When one HCl molecule in a-Si:H (10% H, H12Si108 cell) (most stable site in a single supercell, center 2.52 Å from the nearest unperturbed host atom, shortest guest–host distance d(Cl–H) = 2.56 Å) is calculated with r2SCAN+rVV10 (remark: not checked against measurements; a learned potential made the glass; for the intact gas, which may also react with the glass), the E(host + dissolved gas) − E(host) − E(free gas) is -0.40 eV and the zero-point energy correction to the solution energy is 0.02 eV.
We ran r2SCAN+rVV10 on one H2O molecule in porous methylated silica glass (SiCOH) containing two CH3 groups per three Si (modeled by Si27C18O45H54) (most stable site in a single supercell, center 2.69 Å from the nearest unperturbed host atom, shortest guest–host distance d(H–O) = 1.99 Å) (remark: not checked against measurements; the glass is a bond-switching model) and found that its E(host + dissolved gas) − E(host) − E(free gas) is -0.44 eV and its zero-point energy correction to the solution energy is 0.08 eV.
When an interstitial Ba in organosilicate glass (SiCOH) with a methyl-to-Si ratio of 1 (net charge 0, mean of per-cell minimum-energy sites) is calculated with r2SCAN+rVV10 on r2SCAN geometries (remark: not checked against measurements; the glass is a bond-switching model), the incorporation energy with respect to bulk Ba is -0.21 eV and the solution energy referenced to the isolated Ba atom is -2.40 eV.
We ran r2SCAN+rVV10 on rescaled r2SCAN geometries on interstitial F in IrO2 (P42/mnm) (most stable site, F next to 2 Ir and 6 O, F taken from HF with release of H2) (remark: not checked against measurements) and found that its energy of solution ΔE_sol (ZPE not included) is 4.51 eV and its ΔE_sol (with r2SCAN ZPE correction) is 4.47 eV.
We ran PBEsol on r2SCAN geometries on Zn on Ti's site in TiSi2 (Fddd) (remark: not checked against measurements) and found that its solution energy of Zn relative to bulk Zn and bulk Ti is 3.58 eV.
We ran r2SCAN+rVV10 on one NH3 molecule in FSG (SiOF) with 7 at.% F (modeled as Si36F8O68) (most stable site in a single supercell, center 2.32 Å from the nearest unperturbed host atom, shortest guest–host distance d(H–F) = 2.00 Å) (remark: not checked against measurements; the glass is a bond-switching model) and found that its E(host + dissolved gas) − E(host) − E(free gas) is -0.61 eV and its zero-point energy correction to the solution energy is 0.17 eV.
We ran HSE06 on r2SCAN geometries on an extra Co atom in hydrogenated amorphous silicon carbonitride (SiCN:H) with 39% H (charge +1, Fermi level at mid-gap, mean over cells' lowest sites) (remark: not checked against measurements; the glass is a bond-switching model; the glass settled further in some cells) and found that its solution energy referenced to the isolated Co atom is -1.73 eV.
We ran PBEsol on r2SCAN geometries on a substitutional Pd impurity at the Al site (Pd_Al) in NiAl (Pm-3m) (remark: not checked against measurements) and found that its solution energy of Pd relative to bulk Pd and bulk Al is 0.85 eV.
When interstitial Ag in amorphous Ru50Ta50 (initially placed in the largest voids and relaxed, averaged over sites) is calculated with PBEsol on r2SCAN geometries (remark: not checked against measurements; a learned potential made the glass), the incorporation energy with respect to bulk Ag is 1.37 eV.
We ran r2SCAN on magnesium interstitial in methylated silica glass (SiCOH) with two methyls per three silicon atoms (q = +1, EF = Eg/2 above the VBM, average of the lowest-energy sites of all cells) (remark: not checked against measurements; the glass is a bond-switching model) and found that its incorporation energy with respect to bulk Mg is 0.97 eV and its solution energy referenced to the isolated Mg atom is -0.74 eV.
We ran r2SCAN on a substitutional Cu impurity at the W site (Cu_W) in W2C (P-31m) (element-rich limits at μi = μi(pure element) or where a vacancy formation energy reaches zero, other compounds neglected) (remark: not checked against measurements) and found that its solution energy of Cu under W-rich conditions, relative to bulk Cu is 1.08 eV and its solution energy of Cu under C-rich conditions, relative to bulk Cu is 1.04 eV.
We ran optB86b-vdW on r2SCAN geometries on interstitial Co (Co_i) in WSi2 (I4/mmm) (remark: not checked against measurements; may not be converged with the cell's size; the lone guest isn't fully relaxed) and found that its E_sol(Co) vs. bulk Co is 1.79 eV.
We ran HSE06 on r2SCAN geometries on interstitial Ir in amorphous SiO2 (q = +1, EF = Eg/2 above the VBM, average of the lowest-energy sites of all cells) (remark: not checked against measurements; a learned potential made the glass) and found that its solution energy referenced to the isolated Ir atom is -1.39 eV.
We ran PBEsol on r2SCAN geometries on an excess Zn atom dissolved in porous OSG (SiCOH) at two methyl groups per three Si (net charge 0, mean of per-cell minimum-energy sites) (remark: not checked against measurements; the glass is a bond-switching model) and found that its incorporation energy with respect to bulk Zn is 1.51 eV and its solution energy referenced to the isolated Zn atom is -0.07 eV.
When an extra Bi atom in fluorosilicate glass (SiOF) with 7% F (charge +1, Fermi level at mid-gap, mean over cells' lowest sites) is calculated with r2SCAN (remark: not checked against measurements; the glass is a bond-switching model), the incorporation energy with respect to bulk Bi is 2.62 eV and the solution energy referenced to the isolated Bi atom is 0.34 eV.
When C bound to a monovacancy in Ti (P6_3/mmc) (carbon uptake from CH4 with H2 evolution, at a site bordered by 6 Ti, counting the cost of creating the vacancy) is calculated with PBEsol on rescaled r2SCAN geometries (remark: not checked against measurements; a site further from the vacancy may bind it more), the energy of solution ΔE_sol (ZPE not included) is 1.86 eV and the ΔE_sol (with r2SCAN ZPE correction) is 1.32 eV.
We ran r2SCAN on interstitial Cu (Cu_i) in Ta2C (P-3m1) (remark: not checked against measurements) and found that its E_sol(Cu) vs. bulk Cu is 4.30 eV.
We ran PBE0-D3(BJ) on r2SCAN+rVV10 geometries on one H2O molecule in amorphous Si2N2O (at one cell's lowest site, centred 3.14 Å from the nearest atom of the undisturbed glass, closest contact H to N 2.48 Å) (remark: not checked against measurements; a learned potential made the glass; for the intact gas, which may also react with the glass) and found that its E(host + dissolved gas) − E(host) − E(free gas) is -0.56 eV.
We ran RPBE on r2SCAN geometries on interstitial Ir in amorphous W64B20N16 (initially placed in the largest voids and relaxed, averaged over sites) (remark: not checked against measurements; a learned potential made the glass) and found that its incorporation energy with respect to bulk Ir is 0.18 eV.
When copper interstitial in amorphous hydrogenated silicon, 10 at.% hydrogen (q = -1, EF = Eg/2 above the VBM, average of the lowest-energy sites of all cells) is calculated with r2SCAN+rVV10 on r2SCAN geometries (remark: not checked against measurements; a learned potential made the glass; the glass settled further in some cells), the incorporation energy with respect to bulk Cu is 0.29 eV and the solution energy referenced to the isolated Cu atom is -3.85 eV.
When interstitial Ru (Ru_i) in ZrC (Fm-3m) is calculated with RPBE on r2SCAN geometries (remark: not checked against measurements), the E_sol(Ru) vs. bulk Ru is 7.31 eV.
When one O atom captured by the C monovacancy in TaC (Fm-3m) (vacancy creation plus O insertion beside 6 Ta, H2O dissociating to supply O and give off H2, removed C at the pure element's chemical potential) is calculated with PBEsol on rescaled r2SCAN geometries (remark: not checked against measurements), the energy of solution ΔE_sol (ZPE not included) is 0.31 eV and the ΔE_sol (with r2SCAN ZPE correction) is 0.06 eV.
We ran PBE0-D3(BJ) on r2SCAN+rVV10 geometries on one Ne atom in organosilica glass (SiCOH) with Si:CH3 = 3:1 (model composition Si30C10O55H30) (most stable site in a single supercell, center 2.57 Å from the nearest unperturbed host atom, shortest guest–host distance d(Ne–H) = 2.65 Å) (remark: not checked against measurements; the glass is a bond-switching model) and found that its E(host + dissolved gas) − E(host) − E(free gas) is -0.05 eV.
When interstitial H (H_i) in OsAl (Pm-3m) (H absorbed from H2 gas into its preferred site, coordinated to 2 Os and 2 Al) is calculated with PBEsol on rescaled r2SCAN geometries (remark: not checked against measurements), the energy of solution ΔE_sol (ZPE not included) is 0.44 eV and the ΔE_sol (with r2SCAN ZPE correction) is 0.56 eV.
We ran DD-PBE0 on r2SCAN geometries on interstitial Sn in amorphous Al2O3 (q = +4, EF = Eg/2 above the VBM, average of the lowest-energy sites of all cells) (remark: not checked against measurements; a learned potential made the glass) and found that its solution energy referenced to the isolated Sn atom is -0.46 eV.
We ran rev-vdW-DF2 on r2SCAN+rVV10 geometries on one Ar atom in amorphous phase of AlN (most stable site in a single supercell, center 1.99 Å from the nearest unperturbed host atom, shortest guest–host distance d(Ar–N) = 2.60 Å) (remark: not checked against measurements; a learned potential made the glass; bonds of the glass change) and found that its E(host + dissolved gas) − E(host) − E(free gas) is 2.16 eV.
When interstitial Na in amorphous Ta50N32O18 (initially placed in the largest voids and relaxed, averaged over sites) is calculated with PBEsol on r2SCAN geometries (remark: not checked against measurements; a learned potential made the glass; the glass settled further at some sites), the incorporation energy with respect to bulk Na is -0.84 eV.
We ran optB86b-vdW on r2SCAN geometries on Co on N's site in WN (Pm-3m) (remark: not checked against measurements) and found that its solution energy of Co relative to bulk Co and N2 is 3.00 eV.
When interstitial Al in amorphous Al2SiO5 (q = +1, EF = Eg/2 above the VBM, average of the lowest-energy sites of all cells) is calculated with DD-PBE0 on r2SCAN geometries (remark: not checked against measurements; a learned potential made the glass), the solution energy referenced to the isolated Al atom is -4.24 eV.
We ran optB86b-vdW on r2SCAN geometries on a substitutional Pt impurity at the Si site (Pt_Si) in MoSi2 (I4/mmm) (element-rich limits at μi = μi(pure element) or where a vacancy formation energy reaches zero, other compounds neglected) (remark: not checked against measurements; may not be converged with the cell's size) and found that its solution energy of Pt under Mo-rich conditions, relative to bulk Pt is 1.41 eV and its solution energy of Pt under Si-rich conditions, relative to bulk Pt is 2.10 eV.
We ran r2SCAN on a substitutional Ag impurity at the Hf site (Ag_Hf) in HfN (Fm-3m) (element-rich limits at μi = μi(pure element) or where a vacancy formation energy reaches zero, other compounds neglected) (remark: not checked against measurements) and found that its solution energy of Ag under Hf-rich conditions, relative to bulk Ag is 3.85 eV and its solution energy of Ag under N-rich conditions, relative to bulk Ag is 2.96 eV.
We ran r2SCAN on one O atom captured by the Al monovacancy in Ni2Al3 (P-3m1) (the lowest of the inequivalent Al sites, O next to 3 Al, one Ni atom moved from its own site to a site of Al, including the vacancy's formation, O taken from H2O with release of H2, removed Al referred to the pure element) (remark: not checked against measurements) and found that its energy of solution ΔE_sol (ZPE not included) is 2.35 eV and its heat of solution with zero-point correction is 2.13 eV.